At the DD-r²SCAN level, Ta_Hf in m-hafnia (net spin 0 μB at charge +1 and 1 μB at charge 0) (remark: the host also self-traps holes; such values missed their lab check) shows a photon energy of vertical emission on hole capture at charge 0, if radiative of 4.03 eV and a vertical valence-band-to-defect transition energy, initial charge +1 of 5.87 eV.